| crystal | space group | system | method | remark | (1+/3+) defect level above the top of the valence band [eV] | (1+/3+) defect level below the bottom of the conduction band [eV] | (1-/1+) defect level above the top of the valence band [eV] | (1-/1+) defect level below the bottom of the conduction band [eV] | (3-/1-) defect level above the top of the valence band [eV] | (3-/1-) defect level below the bottom of the conduction band [eV] |
|---|---|---|---|---|---|---|---|---|---|---|
| BaBi₂B₄O₁₀ | P2₁/c | boron vacancy defect, site 4e at 0.2 0.13 0.66 | hybrid DFT (HSE06) | further charges may be stable | 0.47 | 4.23 | 1.15 | 3.55 | 2.25 | 2.45 |